OH-terminated SiO<sub>2</sub>(101) (α-cristobalite, single silanols, 4.9 OH nm⁻²), etch step (*O)3Ge(OH) + HF(g) → (*O)3GeF + H2O(g) (HF replacing OH; Ge in place of the reacting Si atom), supercell cross-section 1.63 nm² / transition-state theory on r2SCAN+rVV10 (remark: this method missed its lab check on barriers) / log10 of the elementary-step rate per free surface site in s⁻¹ from the gas at p = 1 Torr and T = 250 °C: 0.4 / log10 of the elementary-step rate per free surface site in s⁻¹ from the gas at p = 1 Torr and T = 600 °C: 1.2 / log base 10 of the per-second reaction rate constant of the adsorbed species at 25 °C: -1.1 / log base 10 of the per-second reaction rate constant of the adsorbed species at 250 °C: 4.7 / log base 10 of the per-second reaction rate constant of the adsorbed species at 600 °C: 7.8
O vacancy near the monoclinic-ZrO<sub>2</sub>(001)/amorphous-SiO<sub>2</sub> interface, 0.6 Å from interface 1 in a-SiO<sub>2</sub>, coordinated by 1 Si and 1 Zr / HSE (remark: one site in one model; a metastable level; this method missed its lab check) / (+1/0) charge transition level above the VBM of amorphous SiO<sub>2</sub>: 4.51 eV / trap level (+1/0) below E<sub>C</sub> of a-SiO<sub>2</sub>: 2.97 eV
the hcp Ru(0001) / 3.5 Cl atoms per nm² / hcp Ru(0001) junction, listed from the bottom up, close-packed rows parallel / r2SCAN + Landauer transport (remark: this method missed its lab check on sharp joins of pure metals; an idealized interface; a lower structure may exist) / area-specific resistance: 0.396 fΩ m² / average reflection probability R: 40.2 % / Landauer conductance divided by cross-sectional area: 1.015 ×10¹⁵ S/m²
Al3Sc (Pm-3m), O trapped at a vacancy of Sc, O next to 3 Al / r²SCAN / nearest O–Al separation: 1.79 angstrom / offset of the oxygen atom from the closest occupied aluminum site (perfect-crystal position): 1.74 angstrom / distance from O to the nearest Sc vacancy: 1.9 angstrom
clean (100) surface of tungsten, one impact of a neutral 25 eV He atom, normal incidence, impact parameters 0.46 Å to top-layer W and 1.80 Å to W at depth 1.5 Å, slab at 0 K, depth measured from the topmost host atom, positive inward / r2SCAN molecular dynamics (remark: one trajectory, not a mean) / instantaneous projectile kinetic energy (t = 0.4 fs): 24.98 eV / instantaneous projectile kinetic energy (t = 2.2 fs): 24.91 eV / instantaneous projectile kinetic energy (t = 4.1 fs): 24.76 eV / instantaneous projectile kinetic energy (t = 6 fs): 23.53 eV / instantaneous projectile kinetic energy (t = 8.5 fs): 4.43 eV / instantaneous projectile kinetic energy (t = 11 fs): 21.03 eV
non-crystalline In–Ga–Zn oxide with [In]:[Ga]:[Zn] = 1:2:1, Ga atom (bonded to 4 O at 1.80 to 1.93 Å), quenched, defect-free, sample ID 2 / r2SCAN with semicore states (remark: such values missed their lab check; a learned potential made the glass) / C_Q(⁷¹Ga): 21.7 MHz
bare Mo(110), Si atom (bonded to N and 3 C; one of 2 alike) of intact adsorbed SiMe3(NHSiMe3), coverage 0.89 per nm² / r2SCAN+rVV10 / bond length d(Si-N): 1.79 angstrom / minimum Si–C bond length: 1.86 angstrom / largest bond length d(Si–C): 1.88 angstrom / vertical offset Δz from the highest non-H atom of the pre-adsorption surface: 3.6 angstrom
(10-10) face of GaN with no preadsorbed species, etch step PF3(g) → F (on 1 Ga) + PF2 (on 1 Ga and 1 N) (PF3 breaking its P-F bond), supercell cross-section 0.99 nm² / RPBE//r2SCAN+rVV10 (remark: not checked against measurements; the path starts from an adduct) / pre-reaction adsorption energy (negative = favorable): 0.21 eV
the aqueous half-reaction [SnCl2(OH)2(H2O)2] + 2 H⁺ + 2 e⁻ ⇌ [SnCl2(H2O)2] + 2 H2O / ωB97M-V/C-PCM//B3LYP-D4 with no outer waters (remark: the same calculation in ωB97M-V/SMD missed its lab check) / standard reduction potential vs. SHE: 0.46 V
Co(CO)<sub>3</sub> + N<sub>2</sub>H<sub>4</sub> → Co(NH<sub>2</sub>)<sub>2</sub>(CO)<sub>3</sub> (gas phase, oxidative addition) / ωB97M-V//ωB97X-D3(BJ) (remark: this method missed its lab check on activation energies) / 298 K activation enthalpy for the doublet channel measured from the separated-reactant asymptote: 100.7 kJ/mol
Ru(0001) (bare) versus SiOCH, represented by methylated amorphous SiO<sub>2</sub> with 2.8 Si–CH<sub>3</sub> and 1.4 OH per nm², initial uptake of bis(ethylcyclopentadienyl)ruthenium after the inhibitor methoxytrimethylsilane (100 Pa; a full layer wherever it stays), partial pressure of the precursor: 10 Pa / transition-state theory on rev-vdW-DF2//r2SCAN+rVV10 (no better than guessing on published processes) (remark: this method missed its lab check on sticking probabilities; first steps on ideal surfaces, not a film's selectivity; one patch of a glass that a learned potential made; the limits are for a further step that takes 1 s or no time; the slab may have a lower form; this approach missed its lab check on selectivity; uptake on Ru(0001) is rough; uptake on SiOCH may be too high) / lower bound on log10(r<sub>uptake</sub> on Ru(0001) / r<sub>uptake</sub> on SiOCH) at 150 °C: 6.2 / log10(uptake rate on Ru(0001) / uptake rate on SiOCH) at 150 °C, upper limit: 9.2
a-InGaZnO<sub>4</sub> (low density, 5.53 g/cc), O atom (bonded to 1 In and 2 Ga; 2.72 Å from the defect) at interstitial H (charge -1; as H on metal; nearest metals Ga at 1.6 Å, Zn at 1.7 Å, Ga at 3.1 Å, Ga at 3.1 Å and Ga at 3.1 Å) / LAK on r2SCAN geometries (remark: such values missed their lab check; a learned potential made the glass; usually not the lowest form at this charge) / ¹⁷O NMR quadrupolar coupling parameter C_Q: 5.30 MHz
an N vacancy near the interface of SiO2 on the polar faces of GaN, 5.9 Å into the GaN from interface 2, the N face, (000-1), of GaN against SiO2, at a site bonded to 4 Ga / r²SCAN (remark: one site in one model; one charge is only metastable; the same calculation in HSE06 missed its lab check) / (+2/+1) charge transition level above the VBM of GaN: -0.11 eV / (+1/0) charge transition level above the VBM of GaN: 2.37 eV / (0/-1) charge transition level above the VBM of GaN: 2.52 eV
bare Cu(111), one impact of a neutral 5 eV F atom, incident along the normal, aimed at a point 0.1 Å from the highest Cu atom, on a line that passes 0.10 Å from Cu at the top and 1.36 Å from Cu 2.1 Å below the top, slab at 0 K, depths below the host's highest atom, negative above it / r2SCAN molecular dynamics (remark: the total energy wasn't well conserved; one trajectory, not a mean) / instantaneous projectile kinetic energy (t = 54.6 fs): 1.72 eV / instantaneous projectile kinetic energy (t = 70.7 fs): 1.28 eV
gaseous ZnMe(OtBu), name: (tert-butoxo)(methyl)zinc / B2GP-PLYP-D3(BJ)//ωB97X-D3(BJ) (remark: not checked against measurements) / vertical IP: 9.22 eV / adiabatic ionization energy: 8.80 eV
gas-phase dissociation SbH2(NMe2) → SbH(NMe2) + H / CCSD(T)//ωB97X-D3(BJ) (remark: not checked against measurements) / energy required to break the bond at T = 0 K: 2.66 eV
single In atom on unsupported 1H-phase TaS<sub>2</sub> monolayer with one Ta atom removed / RPBE on rev-vdW-DF2 geometries (remark: not checked against measurements; the highest hop lies on one face, not in the crossing) / barrier to cross the sheet from its most stable binding site: 1.68 eV
fluorinated hexagonal La2O3(0001), with 15.0 F per nm², surface F atom (bonded to 4 La; 2.3 Å below the surface's top heavy atom; one of 4 alike) / r2SCAN ΔSCF on r2SCAN+rVV10 geometries (remark: its lab check passed, but had no case like this; one of several forms of this termination; the surface is metastable, as it has a lower form; a little less sure, as it converged slowly) / F 1s core ionization energy (vacuum-level reference, calibrated using one measured peak): 690.48 eV
the Σ9 (221)[1-10] symmetric tilt grain boundary in bcc Fe / r²SCAN (remark: r2SCAN probably overstates its magnetism) / shortest Fe–Fe interatomic distance: 2.32 angstrom
amorphous In-Zn mixed oxide with a molar In-to-Zn ratio of 1:3, O atom (bonded to 1 In and 3 Zn; 3.45 Å from the defect) at interstitial H (charge -1; as H on metal; nearest metals Zn at 1.7 Å, Zn at 1.7 Å, Zn at 2.6 Å, In at 3.0 Å and Zn at 3.1 Å) / r²SCAN (remark: not checked against measurements; a learned potential made the glass; usually not the lowest form at this charge; includes a lasting rearrangement of the glass; without the cell's charged background, about 0.2 eV higher per unit of positive charge; with the core hole its sign may differ) / initial-state O 1s core-level binding energy shift relative to the O average in the defect-free film: 0.04 eV / defect-induced initial-state shift in the O 1s binding energy of the same atom: 0.02 eV
interstitial H near the interface of SiO2 on Si(001) under 1.5% biaxial tension, distance to interface 1 = 5.5 Å, in a-SiO<sub>2</sub>, CN(O) = 1 at q = +1, CN(Si) = 1 at q = -1 / HSE (remark: one site in one model) / net spin moment, q = +1: 0.00 μB / nearest-neighbor distance of the H atom, to O, charge state +1: 1.045 angstrom / IAO partial charge on H (charge state +1): 0.40 e
chlorine-covered silicon (110) surface, reaction GeH4(g) + Cl* → GeH3* + HCl(g) (exchange with a surface group; the two bonds swap partners) at a surface Si atom, periodic surface cell, 1.25 nm² / r2SCAN+rVV10 (remark: not checked against measurements; includes the strain of a crowded layer) / surface reaction barrier from the adsorbed reactant, E<sub>act</sub>: 3.54 eV / saddle-point energy relative to the separated reactants: 3.38 eV / backward barrier from the adsorbed products: 0.48 eV
an intermediate of the gas-phase ligand exchange Al(CH3)2Cl + AlH3 → AlH(CH3)2 + AlH2Cl, singlet, with both the old and the new bonds / ωB97X-D3(BJ) / r(Al–Cl) for the bond made in the reaction: 2.28 angstrom / Mayer bond order of the new Al–Cl bond made by the reaction: 0.66
OH⁻-mediated Ge–Si bond scission in the SiGe model cluster Ge(SiH<sub>3</sub>)<sub>2</sub>(OH)-SiH<sub>3</sub> in water, explicit solvation by 3 extra waters, 1 molar etchant, direct channel, not via an adduct / PBE0-D3(BJ)/SMD//B3LYP-D4 (remark: this method missed its lab check) / G<sub>rel</sub> of the reactant complex (RC) at 25 °C, with the infinitely separated reactants set to zero: 4.6 kJ/mol / relative Gibbs energy ΔG of the intermediate (bond cleaved, incoming group bound to the central atom, 25 °C, separated reactants as zero): 81.3 kJ/mol / G<sub>rel</sub> of the 2nd TS (H transfer, 25 °C, reference: reactants at infinite separation): 86.3 kJ/mol / relative Gibbs energy of the post-reaction complex (25 °C, separated reactants as zero): 20.9 kJ/mol